BaSr<sub>5</sub>Ga<sub>6</sub> (No. 8) by PET-OMAD-S (machine-learned potential) => polycrystalline transverse sound velocity 2.552 km s⁻¹, Debye temperature Θ<sub>D</sub> from the average sound velocity 256.5 K
MgTlInCl<sub>4</sub> (No. 8) by PET-OMat-S (machine-learned potential) => polycrystalline transverse sound velocity 1.234 km s⁻¹, Debye temperature Θ<sub>D</sub> from the average sound velocity 133.0 K
MgZn3Cl8 (C2) by DFT (r2SCAN) => polycrystalline transverse sound velocity 1.481 km s⁻¹, Debye temperature Θ<sub>D</sub> from the average sound velocity 163.8 K
EuLaZn<sub>3</sub>In (No. 156) by DFT (PBEsol) => polycrystalline transverse sound velocity 1.811 km s⁻¹, Debye temperature Θ<sub>D</sub> from the average sound velocity 210.7 K
Fe2Pd4CuPt (Cmmm) by MACE-MPA-0 (machine-learned potential) => polycrystalline transverse sound velocity 2.469 km s⁻¹, Debye temperature Θ<sub>D</sub> from the average sound velocity 338.5 K
Mg3Zn3SSe2Te3 (Pm) by MACE-MPA-0 (machine-learned potential) => polycrystalline transverse sound velocity 2.105 km s⁻¹, Debye temperature Θ<sub>D</sub> from the average sound velocity 231.2 K
Al<sub>5</sub>Bi<sub>2</sub>AsSe<sub>3</sub> (No. 25) by SevenNet-l3i5 (machine-learned potential) => polycrystalline transverse sound velocity 1.610 km s⁻¹, Debye temperature Θ<sub>D</sub> from the average sound velocity 173.0 K
Hf<sub>2</sub>SiGeO<sub>8</sub> (No. 119) by PET-OMAD-S (machine-learned potential) => polycrystalline transverse sound velocity 3.653 km s⁻¹, Debye temperature Θ<sub>D</sub> from the average sound velocity 544.8 K
CaZn<sub>3</sub>V<sub>2</sub>O<sub>8</sub> (No. 166) by PET-OMat-S (machine-learned potential) => polycrystalline transverse sound velocity 3.340 km s⁻¹, Debye temperature Θ<sub>D</sub> from the average sound velocity 492.0 K
AgCd2GaSe2S2 (Fmm2) by MACE-MPA-0 (machine-learned potential) => polycrystalline transverse sound velocity 1.760 km s⁻¹, Debye temperature Θ<sub>D</sub> from the average sound velocity 198.8 K
K<sub>6</sub>PbGeSe<sub>6</sub> (No. 8) by DFT (PBEsol) => polycrystalline transverse sound velocity 1.563 km s⁻¹, Debye temperature Θ<sub>D</sub> from the average sound velocity 162.4 K
La2Pt4ZnAg3 (C222) by PET-MAD-S 1.6 (machine-learned potential) => polycrystalline transverse sound velocity 1.467 km s⁻¹, Debye temperature Θ<sub>D</sub> from the average sound velocity 180.6 K